Au on Ni's site in amorphous Ni60Nb40, mean over sites / PBEsol on r²SCAN geometries (remark: not checked against measurements; a learned potential made the glass; only 2 sites gave a value; sites were chosen for an easy hop of the host's atom) / vacancy binding energy, Eb, with a neighbouring Ni vacancy (positive if attractive): 0.27 eV / hopping barrier to a neighbouring vacant Ni site: 0.20 eV
Au on Ni's site in amorphous Ni55W45, mean over sites / PBEsol on r²SCAN geometries (remark: not checked against measurements; a learned potential made the glass; only 1 site gave a value; sites were chosen for an easy hop of the host's atom) / vacancy binding energy, Eb, with a neighbouring Ni vacancy (positive if attractive): -0.15 eV